Simulation summary

At the HSE06-D3(BJ) level, the band of the Si-O stretch of OH bonded to Si (mixed with the bend of OH bonded to Si; motion of the slab's own bonds; 6 modes per cell) at the reacting site before the step O-H* + SiMe3(NMe2) → O-SiMe3* + HNMe2 on α-cristobalite SiO2(101) slab bearing 4.9 single silanols (≡Si-OH) per square nanometer of surface (cell area 1.6 nm²) (remark: such values missed their lab check in r2SCAN+rVV10) shows an intensity-weighted mean harmonic frequency of 925 1/cm.